crystal  space group  case  functional  remark  result  experiment
SiGe8C  R3m  -  HISS  -  DOS near E_F (about ±0.2 eV) 0.035 states/eV per atom  -
RbNaZnF6  P312  same cell size and shape as RbNaHgF6  HSE06  doubtful: a missing or small moment may come from starting with too little spin, or none  DOS near E_F (about ±0.2 eV) 1.212 states/eV per atom  -
Pt6MgAl  Fm-3m  -  PBEsol  -  polycrystalline longitudinal elastic wave velocity v_l 4.630 km s⁻¹; transverse sound velocity v_t of the polycrystalline aggregate 2.425 km s⁻¹; θ_D^el 329.5 K  -
Ag  Fm-3m  +2% uniaxial strain along [110]  HSE12s  -  DOS near E_F (about ±0.2 eV) 0.235 states/eV per atom; average electron speed at the Fermi level 16.16 10⁵ m/s  -
IrCu  R-3m  -  PBEsol  -  E_f 0.1 eV atom⁻¹  -
Tl4H4Te3Se  P1  -  N12  -  average electron effective mass 0.21 mₑ  -
BaZnO2  P3121  -  r2SCAN  -  lowest zone-centre optic mode frequency (negative when imaginary) 75.96 cm⁻¹  -
RhAlI6  C2  -  mBEEF  doubtful  average electron effective mass 1.16 mₑ  -
Mg3Zn2S3Se2  R3m  at 3 gigapascals  r2SCAN  -  lowest zone-centre optic mode frequency (negative when imaginary) 32.87 cm⁻¹; relative permittivity ε_r (electronic contribution, averaged over directions) 4.693; static refractive index n(0) averaged over directions 2.166; Δn (n_e − n_o) -0.063  -
BaAl2PbO6  R-3  -  r2SCAN  -  lowest zone-centre optic mode frequency (negative when imaginary) 67.97 cm⁻¹  -
HfPt2  Fmmm  -  HSE06  -  calculated bandgap 0.0 eV  -
Ag3Co  I4/mmm  -  HSE06  not the ground state; doubtful: differences from other cells or methods may come from unequal k-meshes, smearings or other settings  lowest zone-centre optic mode frequency (negative when imaginary) 101.5 cm⁻¹  -
rock-salt NaBr  Fm-3m  -  r2SCAN  -  lattice parameter a 5.948 Å; theoretical density 3.248 g/cc; average nearest-neighbor distance 2.974 Å; average bond length from Br to its 6 closest atoms 2.974 Å  a = 5.96 Å (cubic, single crystal), density = 3.21 g/cm³ (cubic, 293 K)
ZrRhCuSi2  I-4m2  -  PBEsol  -  E_f -0.8 eV atom⁻¹  -
Hg4SSe2Te  P4/mmm  -  LDA  doubtful: it includes the strain energy of another functional's geometry  E_f -0.1 eV atom⁻¹  -
Ga3PSb2  Imm2  -  PBE0-1/3+SOC  -  calculated smallest valence-to-conduction band gap at the same k-point 1.946 eV  -